* In5P4Sb in I-4: DFT (r2SCAN) ΔEf -0.33 eV/atom
* CBrN in Pmmn, at 4 GPa: DFT (LDA) V/N 15.6 Å³/atom
* TiSiC2 in P6_3mc, No. 186, under biaxial strain of -1.5% in the (10-10) plane: rMS-RPBEl strain energy 5.834 meV/atom, direction-averaged in-plane stress σip (positive for tension) -5.157 GPa
* VCrW in Fmm2: DFT (r2SCAN) ρ 11.81 g/cm^3, mean nearest-neighbour distance 2.562 Å, average distance from V to its 8 nearest neighbors 2.600 Å, average distance from Cr to its 8 nearest neighbors 2.568 Å
* MgMn3SeTe3 in C2, No. 5, in the unit cell of MgMn3STe3: DFT-PBEsol total magnetic moment per atom 0.00 μ_B/atom
* scandium chloride (ScCl3) in Pm-3m, No. 221: DFT (LDA) (remark: without LO-TO splitting) highest Γ-point phonon frequency 283 cm^-1
* MoPt2-type VNi2, +3% uniaxial deformation along [001]: DFT-PBEsol near-Fermi-level density of states (DOS, window half-width ≈ 0.2 eV) 0.849 states/eV per atom, average Fermi velocity 3.398 10⁵ m/s, strain energy 8.067 meV/atom, tension-positive uniaxial stress 7.597 GPa
* CrAlF6 in R-3: mBJ (remark: doubtful) hole conductivity effective mass (directional harmonic mean) 5.491 mₑ
* RbKO in P4_2/mmc, No. 131: DFT-PBEsol hole conductivity effective mass (directional harmonic mean) 2.907 mₑ, polycrystalline shear modulus in the Voigt-Reuss-Hill approximation 10.03 GPa, Hill Young's modulus EH 26.96 GPa, C11 43.63 GPa, C12 31.36 GPa
* Ni4Ag in R-3m, No. 166: DFT (r2SCAN) (remark: without LO-TO splitting) highest Γ-point phonon frequency 282 cm^-1
* Cs2Bi2O5 in P1, No. 1, uniaxial ε_[100] = -2.25%, ε⊥ = 0: DFT-PBEsol strain energy 2.911 meV/atom, tension-positive uniaxial stress -1.846 GPa
* W2IrNi in Pmm2, +1.5% uniaxial strain along [100]: hybrid DFT (HSE06) near-Fermi-level density of states (DOS, window half-width ≈ 0.2 eV) 0.473 states/eV per atom, average Fermi velocity 5.468 10⁵ m/s, strain energy 4.483 meV/atom, tension-positive uniaxial stress 6.840 GPa
* monoclinic tungsten trioxide in P2_1/c, No. 14: DFT (r2SCAN) (remark: doubtful: this method may have relaxed the cell to another structure than the given one) frequency of the lowest Γ-point optical mode (negative values denote imaginary frequencies) -30.68 cm^-1
* K2Li2TiSe4 in C222: DFT (r2SCAN) low-frequency dielectric constant 10.7
* KCu2As2 in I4/mmm, No. 139: DFT (r2SCAN) out-of-plane (c-axis) ρλ product 18.83 10⁻¹⁶ Ω m²
* NbTa2W3 in P2/m, No. 10: MACE-MPA-0 (machine-learned potential) bulk elastic modulus 292 GPa